Relaxed structures from a DFT study of these cases:
- an O vacancy with added H and OH near the interface of nitrided SiO2 on the polar faces of 4H-SiC
- an O vacancy near the interface of nitrided SiO2 on the polar faces of 4H-SiC

They can include metastable forms and reference structures, such as a clean host or a free molecule. Learned potentials proposed many of the starting structures, and made any amorphous part.

A periodic cell (C83H5N13O62Si122), relaxed in r2SCAN:
285
Lattice="11.0972 0 0 -0.4268 11.089 0 -0.4669 -0.38 26.8402" pbc="T T T"
C 7.982 0.697 0.541
C 2.025 2.054 0.708
C 6.338 6.51 0.749
C 3.284 7.283 0.689
C 0.206 7.943 0.681
C 10.127 2.934 0.791
N 5.003 1.372 0.918
C 1.213 5.053 0.857
N 8.372 8.781 0.88
N 5.403 9.56 0.86
N 2.447 10.244 0.935
N 10.541 10.965 0.891
N 7.092 3.602 0.964
N 4.191 4.279 0.965
N 9.248 5.818 0.999
Si 7.101 10.001 1.25
Si 9.727 1.129 1.304
Si 6.677 1.897 1.348
Si 5.025 7.847 1.276
Si 1.992 8.545 1.327
Si 10.043 9.283 1.29
Si 1.575 0.318 1.355
Si 3.756 2.583 1.357
Si 0.762 3.327 1.42
Si 8.774 4.13 1.426
Si 5.84 4.771 1.43
Si 2.942 5.509 1.421
Si 8.046 7.07 1.398
Si 4.137 10.752 1.357
Si -0.16 6.244 1.461
C 1.576 0.372 3.244
C 9.681 1.127 3.207
C 6.707 1.85 3.237
C 4.992 7.767 3.192
C 1.99 8.491 3.223
C 10.123 9.233 3.203
C 7.127 10.023 3.179
C 4.14 10.727 3.243
C 3.711 2.585 3.253
C 0.744 3.328 3.286
C 8.829 4.082 3.292
C 5.854 4.822 3.295
C 2.88 5.558 3.288
C -0.121 6.282 3.311
C 7.978 7.051 3.272
Si 8.835 10.48 3.84
Si 6.274 0.134 3.873
Si 3.285 0.863 3.886
Si 0.298 1.598 3.879
Si 8.405 2.347 3.883
Si 5.424 3.084 3.893
Si 2.452 3.823 3.907
Si 10.545 4.555 3.916
Si 7.555 5.323 3.916
Si 4.581 6.057 3.899
Si 1.589 6.78 3.902
Si 9.688 7.532 3.9
Si 6.697 8.291 3.854
Si 3.708 9 3.858
Si 0.719 9.732 3.868
C 8.834 10.473 5.747
C 6.274 0.131 5.774
C 3.289 0.867 5.781
C 0.299 1.601 5.77
C 8.41 2.344 5.776
C 5.43 3.088 5.782
C 2.446 3.828 5.789
C 10.547 4.563 5.795
C 7.556 5.318 5.795
C 4.579 6.057 5.786
C 1.586 6.785 5.79
C 9.686 7.531 5.785
C 6.693 8.276 5.763
C 3.709 8.998 5.766
C 0.725 9.73 5.766
Si 1.579 0.364 6.392
Si 9.688 1.103 6.386
Si 6.705 1.853 6.408
Si 3.726 2.594 6.404
Si 0.735 3.329 6.4
Si 8.831 4.078 6.398
Si 5.85 4.819 6.415
Si 2.875 5.557 6.408
Si -0.129 6.298 6.403
Si 7.977 7.044 6.412
Si 4.993 7.778 6.412
Si 2.006 8.507 6.414
Si 10.115 9.252 6.405
Si 7.127 9.991 6.4
Si 4.14 10.722 6.406
C 1.583 0.359 8.274
C 9.689 1.099 8.265
C 6.704 1.857 8.298
C 3.732 2.598 8.284
C 0.736 3.331 8.282
C 8.826 4.083 8.271
C 5.847 4.817 8.303
C 2.877 5.556 8.286
C -0.133 6.304 8.278
C 7.98 7.04 8.304
C 4.992 7.772 8.303
C 2.004 8.507 8.311
C 10.117 9.255 8.3
C 7.126 9.988 8.295
C 4.139 10.72 8.305
Si -0.118 -0.111 8.927
Si 7.985 0.623 8.926
Si 4.995 1.36 8.932
Si 2.034 2.074 8.882
Si 10.093 2.833 8.857
Si 7.129 3.588 8.926
Si 4.144 4.323 8.941
Si 1.163 5.091 8.883
Si 9.267 5.801 8.924
Si 6.272 6.544 8.944
Si 0.291 8.017 8.945
Si 8.409 8.766 8.94
Si 5.42 9.488 8.947
Si 2.429 10.229 8.948
Si 3.286 7.274 8.951
C 2.046 2.063 10.746
C 10.088 2.832 10.708
C 1.164 5.101 10.745
C -0.111 -0.102 10.839
C 7.987 0.627 10.821
C 4.99 1.36 10.832
C 7.136 3.592 10.824
C 9.271 5.798 10.822
C 6.275 6.541 10.837
C 3.278 7.266 10.85
C 8.413 8.773 10.833
C 5.413 9.478 10.846
C 4.147 4.325 10.852
C 0.279 8.013 10.855
C 2.422 10.223 10.862
Si 0.734 3.331 11.146
Si 9.705 1.139 11.418
Si 6.699 1.864 11.423
Si 8.866 4.067 11.414
Si 1.59 0.388 11.497
Si 3.706 2.599 11.458
Si 5.865 4.825 11.475
Si 2.845 5.542 11.483
Si -0.124 6.272 11.481
Si 7.983 7.048 11.459
Si 4.991 7.747 11.514
Si 1.986 8.486 11.485
Si 10.114 9.272 11.474
Si 7.117 9.983 11.474
Si 4.14 10.715 11.46
C 0.737 3.321 12.873
C 9.727 1.169 13.341
C 6.681 1.877 13.312
C 8.902 4.047 13.347
C 8.006 7.048 13.304
C 7.115 10.009 13.341
C 3.692 2.608 13.377
C 5.906 4.832 13.396
C 2.822 5.497 13.424
C -0.127 6.247 13.44
C 4.953 7.711 13.402
C 1.964 8.481 13.373
C 10.111 9.308 13.388
C 4.135 10.705 13.354
C 1.592 0.412 13.495
Si 8.405 2.355 13.818
Si 6.263 0.129 13.925
Si 0.369 1.838 13.9
Si 2.215 3.739 13.885
Si -0.367 4.385 13.892
Si 7.665 5.348 13.919
Si 3.692 8.961 13.929
Si 8.791 10.541 13.919
Si 3.336 0.881 14.002
Si 5.423 3.134 13.982
Si 4.549 5.978 14.047
Si 9.664 7.572 13.951
Si 1.567 6.728 14.08
Si 0.718 9.734 14.071
Si 6.684 8.239 14.22
C 0.734 3.3 15.196
O 3.636 0.984 15.634
O 8.382 2.208 15.613
O 7.996 5.361 15.551
O 3.485 8.948 15.556
O 8.601 10.809 15.572
N 6.288 0.401 15.685
O 4.524 5.654 15.691
N 9.523 7.762 15.673
N 5.439 3.096 15.763
N 0.743 9.425 15.824
N 1.629 6.79 15.866
H 7.938 2.965 16.041
Si 7.87 0.609 16.249
Si 5.049 1.463 16.297
H 0.723 3.28 16.286
Si 2.14 8.432 16.295
Si 8.98 6.319 16.433
Si 5.001 4.495 16.729
O 10.35 5.439 16.73
Si -0.609 8.765 16.699
H 6.978 9.076 16.666
Si 0.611 6.253 17.184
H 7.222 9.372 17.318
O 6.123 5.15 17.714
O 8.201 6.764 17.749
O 0.031 7.681 17.739
O 7.876 0.909 17.798
O 3.905 3.912 17.816
O 2.597 8.41 17.827
O 9.785 9.704 17.819
O 4.907 1.509 17.914
Si 6.859 6.339 18.528
O 1.165 5.651 18.611
O 5.912 7.636 18.738
O 0.259 0.673 18.849
Si 3.992 2.583 18.755
O 2.512 1.985 18.972
Si 10.009 10.47 19.218
Si 7.597 0.374 19.312
Si 2.452 8.85 19.359
O 6.001 10.337 19.357
O 2.046 10.417 19.354
Si 1.711 0.74 19.575
O 8.985 -0.269 19.768
Si 5.51 8.822 19.767
O 7.434 5.787 19.928
Si 0.679 6.37 20.024
O 3.922 8.787 20.02
O 10.137 6.206 20.111
O 1.417 7.835 20.098
O 7.411 1.73 20.16
O 4.632 2.807 20.213
O -0.389 9.81 20.562
Si 8.802 5.517 20.752
O 8.925 3.888 20.879
O 1.42 0.855 21.179
O 6.213 8.439 21.164
Si 7.914 2.711 21.363
O 1.188 5.644 21.387
Si 5.12 2.615 21.741
Si 0.203 10.667 21.833
O 6.539 3.385 21.914
O 5.431 1.071 22.151
O 8.565 6.149 22.211
O 7.59 10.425 22.152
O 8.646 1.833 22.513
Si 6.602 9.206 22.516
O 3.968 3.116 22.74
O 10.518 0.04 22.775
O 1.254 9.893 22.795
Si 8.963 0.321 23.007
Si 1.287 5.778 22.991
O 5.309 9.812 23.263
O 2.34 6.919 23.436
Si 5.272 0.241 23.534
O 1.823 4.37 23.548
Si 7.726 6.611 23.491
O 7.342 8.168 23.463
O 6.392 5.707 23.654
O -0.107 6.124 23.722
O 3.709 0.223 23.857
Si 3.176 3.657 24.032
Si 2.03 10.351 24.152
O 8.605 -0.003 24.569
O 4.585 7.313 24.681
O 6.13 0.876 24.774
O 4.198 4.673 24.767
Si 5.293 5.858 24.82
O 8.63 6.522 24.806
Si 2.988 7.518 24.782
O 2.573 9.054 24.924
O 1.499 0.124 25.117
O 2.644 2.526 25.059
Si 10.123 6.043 25.089
O -0.058 2.15 25.199
O 8.267 2.359 25.34
O 9.982 4.46 25.45
Si 7.591 0.861 25.512
Si 1.419 1.646 25.674
Si 9.732 2.903 25.814
O 2.526 6.695 26.111
O -0.29 7.139 26.11
O 6.126 5.859 26.197
H 0.791 4.679 26.607

A periodic cell (C83H5N13O62Si122, charge +2), relaxed in HSE06:
285
Lattice="11.0972 0 0 -0.4268 11.089 0 -0.4669 -0.38 26.8402" pbc="T T T"
C 7.99 0.7 0.563
C 2.032 2.06 0.733
C 3.291 7.29 0.706
C 0.207 7.944 0.696
C 10.131 2.938 0.82
C 6.339 6.517 0.765
C 1.216 5.058 0.886
N 8.375 8.786 0.912
N 5.407 9.565 0.893
N 10.546 10.969 0.921
N 5.008 1.376 0.95
N 7.098 3.607 0.995
N 4.196 4.283 0.997
N 9.25 5.823 1.032
N 2.452 10.249 0.965
Si 9.732 1.133 1.325
Si 5.028 7.854 1.302
Si 1.994 8.549 1.345
Si 10.048 9.287 1.31
Si 7.105 10.006 1.272
Si 1.579 0.323 1.375
Si 6.683 1.902 1.368
Si 3.762 2.588 1.381
Si 0.767 3.331 1.442
Si 8.777 4.135 1.449
Si 2.948 5.516 1.441
Si 8.048 7.076 1.418
Si 4.141 10.757 1.381
Si 5.844 4.777 1.451
Si -0.159 6.248 1.484
C 9.685 1.133 3.23
C 4.994 7.773 3.216
C 1.993 8.496 3.244
C 10.127 9.238 3.225
C 7.13 10.029 3.202
C 1.579 0.378 3.267
C 6.712 1.856 3.26
C 3.714 2.591 3.277
C 0.747 3.333 3.31
C 8.833 4.087 3.318
C 5.857 4.828 3.319
C 2.883 5.564 3.311
C -0.119 6.287 3.336
C 7.979 7.057 3.295
C 4.143 10.733 3.269
Si 6.277 0.14 3.885
Si 3.288 0.869 3.899
Si 0.301 1.604 3.892
Si 8.408 2.352 3.896
Si 5.428 3.089 3.905
Si 2.455 3.829 3.92
Si 10.549 4.56 3.93
Si 7.558 5.329 3.928
Si 4.584 6.063 3.912
Si 1.592 6.786 3.914
Si 9.69 7.538 3.911
Si 6.699 8.298 3.866
Si 3.71 9.005 3.87
Si 0.723 9.738 3.879
Si 8.839 10.486 3.851
C 6.276 0.137 5.791
C 3.29 0.873 5.797
C 0.301 1.607 5.788
C 8.413 2.35 5.794
C 5.433 3.093 5.798
C 2.448 3.834 5.808
C 10.55 4.568 5.813
C 7.558 5.324 5.813
C 4.58 6.063 5.803
C 1.588 6.791 5.808
C 9.688 7.537 5.802
C 6.695 8.283 5.779
C 3.711 9.003 5.782
C 0.727 9.736 5.782
C 8.837 10.479 5.763
Si 1.582 0.37 6.393
Si 9.69 1.109 6.387
Si 6.707 1.859 6.409
Si 3.728 2.6 6.406
Si 0.737 3.335 6.404
Si 8.834 4.084 6.4
Si 5.852 4.824 6.415
Si 2.876 5.563 6.41
Si -0.127 6.304 6.404
Si 7.978 7.05 6.411
Si 4.994 7.784 6.411
Si 2.008 8.513 6.416
Si 10.118 9.258 6.405
Si 7.129 9.998 6.399
Si 4.141 10.729 6.406
C 1.584 0.366 8.283
C 9.69 1.105 8.277
C 6.705 1.863 8.309
C 3.733 2.604 8.293
C 0.737 3.338 8.298
C 8.827 4.09 8.283
C 5.847 4.822 8.313
C 2.878 5.563 8.299
C -0.133 6.31 8.291
C 7.981 7.046 8.315
C 4.992 7.778 8.313
C 2.005 8.512 8.324
C 10.119 9.262 8.31
C 7.127 9.995 8.304
C 4.138 10.728 8.313
Si -0.116 -0.103 8.921
Si 7.986 0.63 8.916
Si 4.995 1.367 8.925
Si 2.037 2.079 8.878
Si 10.094 2.839 8.852
Si 7.13 3.594 8.919
Si 4.144 4.328 8.936
Si 1.164 5.098 8.88
Si 9.268 5.807 8.916
Si 6.271 6.547 8.93
Si 3.287 7.28 8.944
Si 0.293 8.023 8.938
Si 8.412 8.773 8.924
Si 5.418 9.496 8.931
Si 2.429 10.236 8.941
C 2.047 2.07 10.749
C 10.086 2.838 10.712
C -0.11 -0.093 10.843
C 7.988 0.636 10.827
C 4.989 1.367 10.832
C 7.137 3.599 10.827
C 1.164 5.111 10.753
C 9.272 5.805 10.835
C 6.274 6.546 10.839
C 8.414 8.78 10.832
C 5.411 9.485 10.843
C 4.146 4.331 10.855
C 3.278 7.272 10.861
C 0.279 8.02 10.862
C 2.42 10.23 10.864
Si 0.735 3.337 11.131
Si 9.709 1.147 11.407
Si 6.694 1.873 11.409
Si 3.705 2.605 11.449
Si 8.865 4.068 11.404
Si 7.987 7.048 11.411
Si 10.118 9.283 11.449
Si 7.115 10.002 11.423
Si 4.134 10.727 11.442
Si 1.593 0.398 11.487
Si 5.862 4.823 11.46
Si 2.846 5.543 11.476
Si -0.119 6.28 11.467
Si 4.982 7.752 11.472
Si 1.987 8.497 11.473
C 0.735 3.33 12.861
C 9.728 1.175 13.345
C 6.68 1.881 13.304
C 8.905 4.054 13.35
C 7.997 7.06 13.304
C 7.106 10.012 13.324
C 4.13 10.715 13.342
C 3.691 2.619 13.374
C 5.908 4.832 13.389
C 2.823 5.503 13.422
C 4.963 7.718 13.411
C 1.967 8.485 13.371
C 10.11 9.314 13.388
C 1.589 0.419 13.492
C -0.129 6.254 13.465
Si 8.4 2.358 13.805
Si 6.242 0.153 13.914
Si 0.375 1.846 13.89
Si 2.213 3.741 13.875
Si -0.364 4.377 13.892
Si 7.658 5.329 13.901
Si 9.686 7.574 13.882
Si 6.679 8.269 13.92
Si 3.683 8.987 13.918
Si 8.797 10.559 13.898
Si 3.333 0.895 13.995
Si 5.419 3.132 13.981
Si 4.548 5.955 14.049
Si 1.58 6.735 14.078
Si 0.728 9.746 14.054
C 0.735 3.3 15.181
H 6.735 8.284 15.417
O 7.986 5.404 15.534
O 3.508 8.948 15.547
O 3.64 0.991 15.621
O 8.367 2.198 15.603
O 8.544 10.741 15.561
N 6.281 0.39 15.672
O 4.548 5.65 15.688
N 9.402 7.838 15.705
H 8.497 8.329 15.734
N 5.462 3.096 15.761
N 0.752 9.408 15.804
N 1.648 6.795 15.86
H 7.836 2.908 16.012
Si 7.859 0.62 16.231
Si 5.044 1.467 16.297
H 0.728 3.268 16.27
Si 2.168 8.428 16.282
Si 8.987 6.251 16.473
O 10.393 5.472 16.647
Si 5.016 4.49 16.741
Si -0.543 8.827 16.756
Si 0.659 6.252 17.187
O 6.138 5.169 17.704
O 8.199 6.769 17.736
O 0.004 7.656 17.703
O 7.887 0.867 17.776
O 3.927 3.908 17.818
O 2.568 8.413 17.816
O 9.8 9.727 17.834
O 4.911 1.512 17.904
O 1.16 5.649 18.61
Si 6.858 6.344 18.553
O 5.953 7.673 18.7
Si 3.996 2.575 18.765
O 0.26 0.686 18.854
O 2.514 1.974 18.94
Si 7.593 0.371 19.306
O 6.002 10.334 19.297
O 2.038 10.413 19.34
Si 10.015 10.499 19.258
Si 2.447 8.853 19.359
Si 1.717 0.744 19.579
Si 5.517 8.836 19.755
O 8.546 10.805 19.756
O 7.453 5.8 19.93
Si 0.678 6.36 20.05
O 3.927 8.772 19.977
O 7.414 1.731 20.13
O 10.141 6.185 20.104
O 1.4 7.833 20.064
O 4.617 2.783 20.221
O -0.379 9.84 20.581
Si 8.811 5.499 20.771
O 8.919 3.873 20.85
O 6.214 8.471 21.145
O 1.441 0.869 21.174
Si 7.904 2.705 21.352
O 1.191 5.664 21.409
Si 5.116 2.614 21.756
O 6.532 3.393 21.877
Si 0.217 10.701 21.86
O 5.446 1.081 22.173
O 8.574 6.114 22.225
O 7.626 10.413 22.151
O 8.621 1.83 22.503
Si 6.622 9.21 22.513
O 3.973 3.123 22.749
O 10.526 0.093 22.773
O 1.26 9.925 22.814
Si 8.965 0.331 23.017
Si 1.293 5.78 23.023
O 5.34 9.824 23.261
O 7.355 8.148 23.43
O 1.838 4.369 23.544
Si 7.738 6.597 23.506
O 2.336 6.924 23.462
Si 5.291 0.243 23.555
O 6.408 5.698 23.685
O -0.099 6.113 23.754
O 3.73 0.217 23.872
Si 3.186 3.662 24.046
Si 2.043 10.363 24.177
O 8.608 0.003 24.571
O 4.589 7.313 24.674
O 6.144 0.872 24.795
O 4.205 4.677 24.777
Si 5.296 5.862 24.837
O 8.646 6.537 24.816
Si 2.997 7.525 24.8
O 2.573 9.058 24.936
O 1.517 0.14 25.139
O 2.651 2.538 25.075
Si 10.129 6.046 25.119
O -0.045 2.167 25.231
O 8.285 2.355 25.364
Si 7.604 0.863 25.531
O 9.978 4.469 25.489
Si 1.431 1.659 25.697
Si 9.741 2.91 25.843
O 2.553 6.715 26.141
O -0.291 7.137 26.146
O 6.106 5.878 26.225
H 0.788 4.683 26.637

A periodic cell (C83H5N13O62Si122, charge +1, net moment 1 μB), relaxed in HSE06:
285
Lattice="11.0972 0 0 -0.4268 11.089 0 -0.4669 -0.38 26.8402" pbc="T T T"
C 7.989 0.695 0.557
C 2.032 2.054 0.725
C 3.289 7.286 0.699
C 0.206 7.939 0.688
C 10.131 2.933 0.814
C 6.337 6.512 0.758
N 5.008 1.371 0.944
C 1.215 5.053 0.879
N 8.374 8.781 0.905
N 5.406 9.561 0.887
N 10.545 10.964 0.914
N 7.097 3.602 0.989
N 4.195 4.278 0.991
N 9.249 5.818 1.025
N 2.451 10.243 0.958
Si 9.731 1.127 1.321
Si 5.027 7.849 1.297
Si 1.992 8.544 1.341
Si 10.047 9.281 1.306
Si 7.104 10.001 1.268
Si 1.579 0.318 1.37
Si 6.683 1.897 1.364
Si 3.761 2.583 1.376
Si 0.767 3.326 1.436
Si 8.776 4.13 1.445
Si 5.843 4.772 1.447
Si 2.947 5.511 1.436
Si 8.047 7.071 1.413
Si 4.14 10.752 1.377
Si -0.16 6.243 1.478
C 9.684 1.128 3.224
C 4.993 7.768 3.209
C 1.992 8.492 3.237
C 10.126 9.233 3.218
C 7.129 10.024 3.196
C 1.579 0.373 3.26
C 6.711 1.851 3.254
C 3.714 2.586 3.27
C 0.747 3.328 3.303
C 8.832 4.082 3.311
C 5.857 4.824 3.312
C 2.883 5.559 3.304
C -0.12 6.282 3.328
C 7.978 7.052 3.288
C 4.142 10.728 3.263
Si 8.839 10.481 3.849
Si 6.277 0.135 3.883
Si 3.287 0.864 3.896
Si 0.301 1.599 3.888
Si 8.408 2.347 3.893
Si 5.428 3.084 3.902
Si 2.455 3.824 3.916
Si 10.549 4.555 3.925
Si 7.557 5.324 3.925
Si 4.584 6.059 3.909
Si 1.591 6.782 3.911
Si 9.689 7.533 3.908
Si 6.699 8.293 3.863
Si 3.709 9 3.868
Si 0.722 9.733 3.876
C 6.276 0.133 5.785
C 3.29 0.868 5.791
C 0.301 1.602 5.781
C 8.412 2.345 5.787
C 5.433 3.089 5.792
C 2.448 3.83 5.8
C 10.55 4.564 5.806
C 7.558 5.32 5.806
C 4.581 6.059 5.796
C 1.588 6.786 5.801
C 9.688 7.533 5.795
C 6.695 8.278 5.773
C 3.711 8.999 5.776
C 0.727 9.731 5.775
C 8.836 10.474 5.756
Si 1.582 0.365 6.392
Si 9.69 1.104 6.386
Si 6.707 1.855 6.409
Si 3.728 2.595 6.405
Si 0.737 3.33 6.402
Si 8.833 4.079 6.398
Si 5.852 4.819 6.414
Si 2.877 5.559 6.408
Si -0.127 6.3 6.402
Si 7.978 7.046 6.411
Si 4.994 7.78 6.411
Si 2.008 8.508 6.415
Si 10.118 9.254 6.404
Si 7.129 9.994 6.399
Si 4.141 10.724 6.406
C 1.584 0.361 8.277
C 9.69 1.1 8.27
C 6.706 1.859 8.303
C 3.734 2.6 8.287
C 0.738 3.333 8.289
C 8.827 4.085 8.274
C 5.848 4.818 8.307
C 2.879 5.559 8.29
C -0.132 6.306 8.282
C 7.981 7.042 8.308
C 4.992 7.774 8.307
C 2.005 8.508 8.317
C 10.119 9.257 8.303
C 7.127 9.991 8.299
C 4.139 10.723 8.309
Si 10.094 2.835 8.85
Si -0.116 -0.109 8.922
Si 7.987 0.626 8.917
Si 4.996 1.362 8.926
Si 2.036 2.075 8.876
Si 7.13 3.59 8.92
Si 4.144 4.324 8.936
Si 1.165 5.094 8.878
Si 9.27 5.802 8.915
Si 6.272 6.544 8.932
Si 3.287 7.276 8.944
Si 0.292 8.019 8.94
Si 8.413 8.769 8.927
Si 5.42 9.491 8.935
Si 2.429 10.231 8.943
C 2.047 2.065 10.742
C 10.086 2.834 10.704
C 1.166 5.107 10.742
C -0.11 -0.099 10.836
C 7.989 0.632 10.821
C 4.99 1.363 10.829
C 7.137 3.595 10.821
C 4.147 4.327 10.85
C 9.274 5.799 10.82
C 6.275 6.542 10.833
C 8.415 8.777 10.827
C 5.413 9.481 10.842
C 3.278 7.268 10.854
C 0.279 8.016 10.853
C 2.421 10.226 10.859
Si 0.735 3.334 11.127
Si 9.71 1.144 11.408
Si 6.696 1.869 11.41
Si 3.704 2.601 11.448
Si 8.867 4.066 11.404
Si 7.991 7.043 11.415
Si 7.119 9.994 11.433
Si 4.135 10.721 11.446
Si 1.591 0.393 11.489
Si 5.863 4.822 11.462
Si 2.844 5.541 11.477
Si -0.119 6.275 11.473
Si 4.985 7.748 11.479
Si 1.984 8.491 11.475
Si 10.118 9.277 11.461
C 0.735 3.327 12.855
C 9.727 1.174 13.334
C 6.681 1.88 13.301
C 8.905 4.052 13.34
C 8.01 7.048 13.284
C 7.112 10.014 13.33
C 4.131 10.709 13.342
C 3.69 2.614 13.366
C 5.907 4.831 13.385
C 2.822 5.501 13.419
C -0.13 6.251 13.434
C 4.959 7.714 13.409
C 1.964 8.481 13.364
C 10.111 9.313 13.378
C 1.588 0.416 13.484
Si 8.404 2.359 13.806
Si 6.246 0.15 13.914
Si 0.372 1.845 13.883
Si 2.211 3.74 13.87
Si -0.364 4.386 13.88
Si 7.662 5.334 13.905
Si 9.679 7.58 13.947
Si 6.701 8.252 13.927
Si 3.677 8.977 13.922
Si 8.806 10.551 13.912
Si 3.33 0.89 13.99
Si 5.417 3.132 13.976
Si 4.546 5.956 14.046
Si 1.565 6.73 14.077
Si 0.72 9.739 14.06
C 0.733 3.302 15.172
O 7.982 5.399 15.529
O 3.484 8.937 15.546
O 3.634 0.987 15.615
O 8.376 2.215 15.601
O 8.57 10.807 15.553
N 6.28 0.408 15.666
O 4.542 5.653 15.686
N 9.487 7.782 15.661
N 5.436 3.098 15.752
N 0.736 9.418 15.802
N 1.625 6.789 15.857
H 7.942 2.97 16.034
Si 7.86 0.633 16.232
Si 5.037 1.471 16.287
H 0.724 3.275 16.26
Si 2.13 8.429 16.285
Si 8.981 6.326 16.427
Si 5.006 4.49 16.734
O 10.348 5.448 16.7
Si -0.612 8.769 16.687
H 6.592 9.244 16.829
H 7.301 9.118 17.014
Si 0.608 6.253 17.179
O 6.131 5.149 17.704
O 8.183 6.774 17.726
O 0.02 7.679 17.713
O 7.863 0.886 17.78
O 3.916 3.907 17.816
O 2.58 8.424 17.812
O 9.78 9.702 17.801
O 4.9 1.509 17.897
Si 6.864 6.328 18.538
O 1.152 5.651 18.602
O 5.918 7.622 18.745
O 0.262 0.662 18.821
Si 3.986 2.573 18.755
O 2.505 1.975 18.943
Si 10.012 10.468 19.209
Si 7.594 0.357 19.301
O 6.005 10.314 19.326
Si 2.444 8.85 19.351
O 2.045 10.415 19.355
Si 1.705 0.737 19.562
O 8.555 10.803 19.74
Si 5.506 8.813 19.77
O 7.455 5.773 19.918
Si 0.677 6.362 20.029
O 3.917 8.774 19.994
O 7.412 1.71 20.143
O 10.14 6.186 20.112
O 1.406 7.831 20.072
O 4.615 2.775 20.214
O -0.386 9.826 20.555
Si 8.811 5.49 20.758
O 8.925 3.863 20.86
O 1.408 0.871 21.157
O 6.194 8.45 21.169
Si 7.908 2.694 21.349
O 1.19 5.659 21.394
Si 5.117 2.604 21.744
Si 0.202 10.687 21.829
O 6.534 3.379 21.879
O 7.613 10.406 22.146
O 5.441 1.071 22.171
O 8.565 6.108 22.216
O 8.626 1.822 22.506
Si 6.615 9.202 22.52
O 3.977 3.115 22.744
O 10.518 0.059 22.766
O 1.257 9.927 22.791
Si 8.961 0.318 23.007
Si 1.29 5.772 23.002
O 5.341 9.819 23.282
O 7.359 8.148 23.44
O 1.835 4.361 23.53
Si 7.735 6.593 23.495
O 2.335 6.912 23.454
Si 5.287 0.24 23.554
O 6.4 5.7 23.678
O -0.098 6.105 23.745
O 3.725 0.212 23.871
Si 3.183 3.657 24.033
Si 2.033 10.359 24.156
O 8.602 -0.003 24.565
O 4.582 7.312 24.673
O 6.138 0.877 24.795
O 4.198 4.676 24.768
Si 5.29 5.861 24.83
O 8.643 6.521 24.807
Si 2.988 7.521 24.791
O 2.556 9.051 24.919
O 1.512 0.135 25.126
O 2.648 2.535 25.067
Si 10.128 6.039 25.108
O -0.047 2.16 25.225
O 8.284 2.351 25.36
Si 7.601 0.859 25.523
O 9.982 4.462 25.484
Si 1.43 1.653 25.687
Si 9.741 2.904 25.838
O 2.546 6.714 26.135
O -0.295 7.132 26.137
O 6.101 5.872 26.218
H 0.788 4.678 26.63
